Calculated properties

Within r2SCAN+rVV10 on r2SCAN geometries, interstitial Cu in a-C:H (36 at.% H) (in the 0 charge state, mean over the most stable site of each cell) (remark: not checked against measurements; the glass is a bond-switching model; the glass settled further in some cells) is found to have a formation energy with μ_Cu = E(bulk Cu) of 1.62 eV and an E_sol (ref. free Cu atom) of -2.52 eV. Within RPBE//r2SCAN+rVV10, the removal of one surface atom as Ru(g) on RuAl(110) + 16.0 N/nm² (adsorbed on the bare surface) (1.00 nm² supercell) (remark: not checked against measurements; a rebuilt layer, which a real surface needn't reach; an upper bound; r2SCAN+rVV10's magnetism here may be an artefact) is found to have a ΔE_rem (minimum over sites found, any ligands supplied by the surface) of 6.19 eV. layered hexagonal (held flat) Al0.75Sc0.25N with Y on 16.7% of the cation sites (clamped to the wurtzite phase's (0001) plane at 0% biaxial strain, one quasi-random Al28Sc12Y8N48 cell) was studied in r2SCAN+rVV10 (remark: not checked against measurements), where its relative energy with respect to the wurtzite film equals 236.9 meV per formula unit. Within r2SCAN+rVV10//rev-vdW-DF2, the reaction AlH(acac)* → Al(acac)* + H* on Al-terminated θ-CuAl2(001) (acac: acetylacetonate) (remark: the same calculation in rev-vdW-DF2 missed its lab check; the surface itself rearranges) is found to have a transition-state energy relative to the adsorbed reactant of 1.02 eV. Within rev-vdW-DF2, the reaction tmm* → CH2C(CH)CH2* + H* on Ru(10-15) (tmm: trimethylenemethane) (remark: not checked against measurements) is found to have a reaction energy with each species adsorbed separately of -0.32 eV. A N interstitial defect (N_i) in 4H-silicon carbide (lowest formation energy configuration for each q) was studied in DD-r2SCAN (remark: not checked against measurements), where its lowest principal value of the elastic dipole tensor for q = -1, E_F = E_VBM (positive = expansive) equals 5.9 eV, its intermediate principal value of the elastic dipole tensor (positive = expansive) for charge state -1, Fermi level at the VBM equals 6.4 eV and its largest elastic dipole eigenvalue at charge -1, Fermi energy at the valence-band maximum (positive if the lattice expands) equals 34.8 eV. Within r²SCAN, the complex formed by a Sn atom occupying an In lattice site and a Zn antisite on the Ga site (Sn_In–Zn_Ga) in monoclinic InGaZnO4 (IGZO) (P2/m) (Ga and Zn ordered in rows, charge 0, on the In site with 6 O at 2.17 to 2.23 Å, atom: Zn with 5 O at 1.97 to 2.29 Å, part of the defect) is found to have a ground-state partial charge on zinc from Bader analysis of 1.33 e and a Zn Bader charge variation ΔQ with respect to the perfect lattice of 0.00 e. Within rev-vdW-DF2, CHCO(ads) → CHC(ads) + O(ads) on the Mo(111) surface (remark: not checked against measurements) is found to have a reaction energy with each species adsorbed separately of -1.09 eV. Within scalar-relativistic ωB97M-V, a free pair of neutral nitrogen and mercury atoms (pair energy minus the sum of the isolated-atom energies, lowest state found) (remark: not checked against measurements) is found to have an interatomic potential at 1.8 Å of 1.511 eV, an interatomic potential at 2 Å of 0.560 eV, an interatomic potential at 2.2 Å of 0.232 eV and an interatomic potential at 2.4 Å of 0.107 eV. Within HSE06, a Si dangling bond (backed by two O and one Si) with added F near the interface of SiO2 on Si0.75Ge0.25(110) strained to Si (distance from interface 1 into the amorphous SiO2: 1.4 Å) (remark: one site in one model; the site was built around H, so may be tight; a lower structure may be missing; not checked against measurements) is found to have a reaction energy ΔE of passivation by atom exchange with F2 molecules, for a Fermi level in the middle of the Si0.75Ge0.25 band gap (ΔE < 0 if exothermic) of -5.74 eV and a passivation reaction energy (negative if exothermic) from HF, releasing 1/2 H2 (Fermi level at mid-gap of Si0.75Ge0.25) of -2.84 eV. A surface Hf atom (bonded to 6 O, and to O of the adsorbate; 2.0 Å below the adsorbate-free surface's top heavy atom) beside intact adsorbed acetone on hydroxylated (-111) surface of monoclinic HfO2 with 2.3 terminal and 2.3 bridging OH groups per nm² (adsorbed at an areal density of 0.76/nm²) was studied in PBEsol ΔSCF on r2SCAN+rVV10 geometries (remark: its lab check passed, but had no case like this; its calibration, in a metal, may not carry over; a bond of the surface opens; less sure for a transition metal in a compound), where its Hf 4f7/2 BE (vs. E_vac of the adsorbate-free surface, one-point calibration to experiment) equals 20.94 eV. migration of the H atom deeper into Cu at its (111) surface (2.0 H atoms/nm², from the lowest-energy site within 2.15 Å below the surface to the lowest-energy site at a depth of 2.15–4.3 Å) was studied in r2SCAN+rVV10 on rescaled rev-vdW-DF2 geometries, where its effective barrier for the overall process, ZPE not included equals 0.40 eV. Within r²SCAN, a Si dangling bond (backed by three O) with added O near the interface of SiO2 on Si(001) (distance from interface 1 into the amorphous SiO2: 3.1 Å) (remark: one site in one model; the site was built around H, so may be tight; a lower structure may be missing; the defect moves or rebonds away from this site; not checked against measurements) is found to have an energy released on binding a free O atom, with the defect in charge state -1 both before and after of 7.76 eV, an E_bind (isolated O atom reference, E_F = E_VBM(Si), > 0 if bound) of 6.46 eV, an E_bind (isolated O atom reference, E_F = E_V + E_g/2 of Si, > 0 if bound) of 6.84 eV and an E_b vs. free O atom (E_F = E_C of Si, positive if bound) of 7.22 eV. Within r²SCAN, an O atom (bonded to 3 In and 1 Zn; 3.94 Å from the defect) at an O vacancy holding two H (charge +2; as one H on metal and a hydroxyl; the missing O was bonded to 2 In and 1 Zn; nearest metals In at 1.9 Å, Zn at 2.3 Å, In at 2.6 Å, Ga at 2.9 Å and Ga at 3.3 Å) in amorphous In-Ga-Zn oxide (In:Ga:Zn = 3:2:1) (remark: such values missed their lab check; a learned potential made the glass) is found to have a C_Q (e²qQ/h) of ¹⁷O of 3.10 MHz and an electric field gradient asymmetry parameter of 0.15. Within transition-state theory on PBE0-D3(BJ), the gas-phase reaction Hf(MeCp)2Me(OMe) → Hf(MeCp)2HMe + HCHO (remark: not checked against measurements; the saddle lies below the separated products) is found to have a log10[k∞(200 °C)/s⁻¹] of -13.7, a log10[k∞(300 °C)/s⁻¹] of -9.1 and a log10[k∞(400 °C)/s⁻¹] of -5.8. Within r2SCAN+rVV10//rev-vdW-DF2, Mo((CH3)3CNH2)N adsorbed on Mo/N-terminated β-Mo2N(001) (remark: the same calculation in rev-vdW-DF2 missed its lab check) is found to have a formation energy ΔE_f with respect to solid molybdenum and gaseous CH4, NH3 and H2 of 2.37 eV. Within HSE06, an O atom (bonded to 3 Zn at 1.90 to 2.03 Å and 1 Hf at 2.42 Å; 2.6 Å from the defect's centre; 1.2 Å into the amorphous InGaZn4O7 from the interface) at an O vacancy with added NH (charge 0; 1.2 Å into the amorphous InGaZn4O7 from the interface) in a stack of amorphous HfO2 film on amorphous InGaZn4O7 (remark: one small model of the interface) is found to have a ground-state intrinsic atomic orbital charge q_IAO of O of -1.29 e. Within r2SCAN+rVV10, the ligand transfer Cl* + HCOOH → HCOO* + HCl, which hands HCOO to a top Cu atom (originally bonded to 4 Cl) on CuCl2(001) surface (1.67 nm² supercell) (remark: a lower magnetic state may exist) is found to have a length of the O–Cu bond formed in the reaction, in the product geometry of 1.94 Å. H3PO4-assisted hydrolysis of the Si–O bond in the SiO2 cluster model SiF3-OSiH3 in aqueous solution (1 M etchant, 3 more waters treated explicitly, associative channel) was studied in ωB97M-V/C-PCM//B3LYP-D4 (remark: this method missed its lab check), where its Gibbs free energy of the product complex relative to the separated reactants at 25 °C equals 45.9 kJ mol⁻¹. Within r2SCAN+rVV10, an isolated slab with 6 metal-atom layers built from bulk ferroelectric Pca21 ZrO2 in the (001) orientation (polar c axis, bare surfaces, positive and negative faces defined by the polarization before relaxation) (remark: not checked against measurements; the film left that phase as it relaxed, and what it became depends on the search) is found to have a layer-resolved ECoN, cation layer 1 from the positive (P+) polar surface of 4.8, a layer-resolved ECoN, cation layer 2 from the positive (P+) polar surface of 5.7, a layer-resolved ECoN, cation layer 3 from the positive (P+) polar surface of 5.7, a layer-resolved ECoN, cation layer 4 from the positive (P+) polar surface of 5.8, a layer-resolved ECoN, cation layer 5 from the positive (P+) polar surface of 5.7 and a layer-resolved ECoN, cation layer 6 from the positive (P+) polar surface of 4.8. Within optB88-vdW//r2SCAN+rVV10, the reaction C4H12NOSi* + H* → C4H13NOSi at a full inhibitor layer of bis(dimethylamino)dimethylsilane (bound by SiMe2(NMe2)2 + H* → SiC4H12N* + C2H7N; 2.0 per nm²) on β-Si3N4(0001) with surface group densities of 6.0 nm⁻² (OH) and 6.0 nm⁻² (NH) (surface cell area 1.50 nm²) (remark: r2SCAN+rVV10 missed its lab check on layers' densities and losses; the products lie above the transition state; the slab has a lower form) is found to have an E_a of 2.56 eV. Within HISS, oxygen vacancy in amorphous mixed In–Zn oxide, metal ratio In:Zn = 1:1 (Δμ = 0 relative to ½O2, E_F = CBM, sample 5 with 162 atoms) (remark: a learned potential made the glass; not checked against measurements; the highest saddle's energy is only estimated; corrected for the glass's own relaxation) is found to have a formation plus migration energy for long-range diffusion, from the lowest-energy site, charge state +2 of 3.83 eV. polar orthorhombic (Pca21) HfO2 with Sc on 6.25% of the cation sites and compensating vacancies on 1.56% of the O sites (stress-free, one quasi-random Hf30Sc2O63 cell, single domain, axis 1 the long one and 3 along the polarization as counted from fluorite) was studied in LDA (remark: not checked against measurements), where its elastic tensor component C11 equals 415 GPa, its elastic tensor component C22 equals 406 GPa, its elastic tensor component C33 equals 402 GPa, its elastic tensor component C23 equals 139 GPa, its elastic tensor component C13 equals 134 GPa and its elastic tensor component C12 equals 168 GPa. A Cl atom (bonded to 3 Co of the surface; one of 2 alike) of reacted MoOCl4 (split into Cl2MoO (on Co) and 2 × Cl (on Co)) on Co(0001) (clean surface) (adsorbed at an areal density of 1.19/nm²) was studied in r2SCAN+rVV10 (remark: other products may be lower), where its min. Cl-Co bond length (to surface) equals 2.32 Å, its longest Cl–Co bond length to the surface equals 2.35 Å and its height above the topmost non-hydrogen atom of the adsorbate-free surface equals 1.9 Å.